Bi4SeS2 in R-3m, no. 166, neutral V(Se), supercell size: 28 atoms, reference: pure elements by r2SCAN+D4 (remark: doubtful: it includes the strain energy of another functional's geometry) -> E_form 2.4 eV
tantalum rhodium carbide (Ta2RhC) in R-3m, no. 166 by r²SCAN -> unit-cell edge length a 3.067 angstrom, length of lattice vector c 20.35 angstrom
(001) monoclinic NiTi surface, 9.3 Å slab by r2SCAN+rVV10 (remark: doubtful: it includes the strain energy of another functional's geometry) -> surface energy 2.1 J/m2
titanium vanadium oxide (TiVO4) in Pmma, no. 51, (100) surface plane, 7.6 Å slab by r²SCAN -> magnetic moment 0.2 μB/atom
YRuSn3 intermetallic in I4mm, no. 107, (100) surface plane, 7.0 Å slab by HSE -> calculated energy band gap 0.0 eV
KHBr2 in I4/mcm, no. 140 by r²SCAN -> bulk modulus B 14 GPa
MoCo5Pt6 intermetallic in Immm, no. 71, (001) surface plane, 5.7 Å slab by GGA-PBEsol -> average distance from each atom to its closest neighbor 2.579 angstrom, film thickness t from the outermost nuclear positions 3.722 angstrom, min. internuclear distance 2.558 angstrom
MgZn3Ga2 intermetallic in Immm, no. 71, Ca(Mg), 1-in-6 replacement by r2SCAN+rVV10 (remark: doubtful: it includes the strain energy of another functional's geometry) -> energy of substitution -1.1 eV
MoAl intermetallic in Fd-3m, no. 227, (001) surface plane, 4.6 Å slab by GGA-PBEsol -> density of electronic states g(E) within roughly 0.2 eV on either side of the Fermi level 1.011 states/eV per atom
Fe3Si in P63/mmc, (0001) surface, 8.1 Å film by GGA-PBEsol -> density of electronic states g(E) within roughly 0.2 eV on either side of the Fermi level 1.150 states/eV per atom, DOS spin polarization near E_F -6.58 %, maximum spin magnetic moment on a single atom 2.011 Bohr magnetons, magnetocrystalline anisotropy energy E_MCA (positive favors an easy axis) 0.154 meV/atom, magnetocrystalline anisotropy constant times film thickness, K·t (positive for an easy axis) 1.895 mJ/m², μ_orb of the most magnetic element 0.048 Bohr magnetons
yttrium scandium nitride (YSc2N3) in P4/nmm, no. 129, (100) surface plane, 4.9 Å slab by GGA-PBEsol -> surface energy 2.8 J/m2
Ag2Cr2O7 (silver(I) dichromate) in P-1, no. 2, W(Cr) (site 1 of 2), 1-in-8 replacement by GGA-PBEsol (remark: doubtful: the cells may differ in a second way, such as a distortion that only some of them made, so their differences needn't come from the stated change) -> energy of substitution -0.9 eV
hafnium tantalum niobium carbide (Hf4TaNb2C7) in Cm, no. 8 by r²SCAN -> mean bond length at the Nb site for 6-fold coordination 2.263 angstrom, mean bond length at the Ta site for 6-fold coordination 2.250 angstrom
LaNiGa intermetallic in P63/mmc, no. 194, neutral V(Ga), 24-atom supercell by HSE -> density of electronic states g(E) within roughly 0.4 eV on either side of the Fermi level 0.739 states/eV per atom
Mg2Pt3Al in Cmmm by HSE -> density of electronic states g(E) within roughly 0.4 eV on either side of the Fermi level 0.180 states/eV per atom
Ta3W3Mo intermetallic in Cm, no. 8, neutral V(Mo), 28-atom supercell by r²SCAN -> density of electronic states g(E) within roughly 0.4 eV on either side of the Fermi level 0.717 states/eV per atom